Calculated properties

- BiTi2Zr in Cmcm, No. 63: r2SCAN+rVV10 shear modulus 36 GPa, E-modulus 97 GPa
- GaSr4Si3 in Amm2, No. 38: DFT-r2SCAN shear modulus 34 GPa, E-modulus 80 GPa